First-principles data

With PBEsol on rescaled r²SCAN geometries, we obtain for (100) cleavage with S replacing Mo atoms at the fracture plane in Mo (space group Im-3m, no. 229) (S areal density 2.52 nm⁻², i.e. 1 per 4 in-plane primitive cells, uncharged cell, interlayer spacing 1.58 Å at the cut) (remark: not checked against measurements; may be of another magnetic state) a change in rigid work of separation per S atom relative to the pure crystal of -2.57 eV, a maximum traction under rigid separation (estimated at the r2SCAN peak-traction opening) of 38.4 GPa and an estimated change in peak cohesive stress (σ_max − σ_max,pure)/σ_max,pure at the r2SCAN peak-traction opening of -9.1 %.